Calculated properties

- amorphous In-Ga-Zn-O (In:Ga:Zn = 2:1:2), Zn atom (bonded to 4 O; 2.62 Å from the defect) at interstitial H (charge -1; as a hydroxyl; nearest metals In at 2.6 Å, Zn at 2.6 Å, Zn at 2.6 Å, In at 2.7 Å and In at 2.8 Å): r2SCAN (remark: such values missed their lab check; a learned potential made the glass; it may ionize in a larger cell; metals trap two of the electrons, and in HSE06 such forms are almost never as stable as charge +1) ⁶⁷Zn NMR quadrupolar coupling parameter C_Q 28.2 MHz, ηQ 0.74
- amorphous InGaZnO₄ bearing 6.9 OH groups per square nanometer, Si atom (bonded to 2 H and 2 N, and to O of the surface) of intact adsorbed SiH2(NHtBu)2, at a coverage of 0.43/nm²: HSE06 ΔSCF on r²SCAN+rVV10 geometries (remark: not checked against measurements; one small patch, and a learned potential made the glass; the surface is metastable, as it has a lower form; a bond of the surface opens) core-level Si 2p3/2 binding-energy shift (relative to Si bonded to 2 H and 2 N in gaseous SiH2(NHtBu)2) -0.76 eV
- Al at the Σ9 (114)[1-10] symmetric tilt boundary in face-centred cubic Rh, solute coverage of 0.82 nm⁻²: r2SCAN (remark: this method missed its lab check) minimum segregation energy over all sites, relative to the most stable bulk Rh site (negative if bound) -0.18 eV
- pristine Si(100) in the p(2×2) asymmetric-dimer structure, one impact of a neutral 35 eV Ar atom, incident along the surface normal, impact point 0.1 Å from the centre of the widest gap among the topmost atoms, path 2.00 Å from Si at 1.4 Å below the top and 0.10 Å from Si at 2.7 Å below the top, substrate at 0 K, snapshot at maximum force on the projectile: PBEsol on r²SCAN geometries (remark: not checked against measurements; one trajectory, not a mean) system potential energy measured from that of the unperturbed target and the free projectile 16.87 eV
- Ga7AlAs8 [F-43m], Er on Al's site, an ordered alloy, with the pure elements as reservoirs: HSE06 (remark: the guest's 4f shell is frozen; not checked against measurements) ΔHf (EF = E_VBM + Eg/2) 0.07 eV, stable charge state q at midgap EF 0.00 e, formation energy in the 0 charge state with the Fermi level at the valence band maximum 0.07 eV
- reaction [Hf(C₂H₃O₂)(OH)₅]²⁻ + C₂H₄O₂ ⇌ [Hf(C₂H₃O₂)₂(OH)₄]²⁻ + H₂O in aqueous solution, ligand, in any protonation state: acetate: r²SCAN-D4/SMD//B3LYP-D4 with no outer waters (remark: not checked against measurements, and ωB97M-V/SMD's mean absolute error on binding constants is 9.3 log units) common logarithm of the reaction equilibrium constant at 25 °C 5.2
- monoclinic zirconia, Hf_Zr-N_O associate, charge 0, spin 1/2, on the O site with 3 Zr at a mean 2.09 Å, about C1 symmetry, nucleus: N with 1 Hf at 2.11 Å and 2 Zr at 2.12 to 2.20 Å, part of the defect and with the most spin: DD-PBE0 on HSE06 geometries (remark: this charge is never the stable one) isotropic ¹⁴N hfcc 15.0 MHz, ¹⁴N dipolar HFCC A_dip (A∥ = A_iso + 2A_dip) 35.8 MHz, ¹⁴N NQCC 6.57 MHz, spin density integrated over the atom's Voronoi cell 0.841 electrons
- hydroxylated α-cristobalite SiO₂(101) (single silanols, 4.9 OH/nm²), band of the bend of OH bonded to Hf and Si (mixed with the Si-O stretch of OH bonded to Si; bend of OH bonded to Si; 2 modes per cell) at the reacting site before the step Hf-O-H* + SiH3(NiPr2) → Hf-O-SiH3* + HNiPr2 (earlier: HfCl4 binds at O-H and loses Cl as HCl, then H2O replaces the grafted group's Cl with OH, releasing HCl (three times)), simulation cell of 1.6 nm²: rev-vdW-DF2 (remark: not checked against measurements) absolute IR intensity A per cell (E-field perpendicular to the surface) 15 km/mol
- reaction Mo(CH2CHCH2)Cp(CO)2* + O* → Mo(CH2CCH2)Cp(CO)2* + OH* on Mo(111): rev-vdW-DF2 (remark: this method puts whole depositions too far uphill) reaction energy with each species adsorbed separately 0.15 eV
- gaseous Mo(NtBu)2(NH2), name: amidobis(tert-butylimido)molybdenum: G0W0@ωB97X-D3(BJ)//ωB97X-D3(BJ) (remark: not checked against measurements) vertical ionization energy from occupied level 7 (counted from the HOMO, degenerate levels as one) 11.8 eV, vertical ionization energy from occupied level 8 (counted from the HOMO, degenerate levels as one) 12.1 eV, vertical ionization energy from occupied level 9 (counted from the HOMO, degenerate levels as one) 12.4 eV, vertical ionization energy from occupied level 10 (counted from the HOMO, degenerate levels as one) 12.7 eV, vertical ionization energy from occupied level 11 (counted from the HOMO, degenerate levels as one) 13.0 eV, vertical ionization energy from occupied level 12 (counted from the HOMO, degenerate levels as one) 13.6 eV
- P loss from adsorbed Mo(NH₃)P(PF₃)₃ to give Mo(NH₃)(PF₃)₃* and P* on β-Mo₂N(001) with Mo/N termination: optB88-vdW//rev-vdW-DF2 (remark: this method puts whole depositions too far uphill) reaction energy with each species adsorbed separately -0.48 eV
- unsupported monolayer graphene, one impact of a neutral 50 eV Ar atom, normally incident, aimed 1.10 Å from one top-layer C atom and 1.11 Å from another, substrate temperature 0 K, depths relative to the highest substrate atom, negative above it: r²SCAN molecular dynamics (remark: one trajectory, not a mean) rise in potential energy 30.8 fs into the simulation 27.45 eV, rise in potential energy 50.4 fs into the simulation 32.84 eV, rise in potential energy 131.9 fs into the simulation 30.47 eV, rise in potential energy 224 fs into the simulation 25.51 eV, rise in potential energy 310.5 fs into the simulation 21.42 eV, rise in potential energy 355.4 fs into the simulation 20.68 eV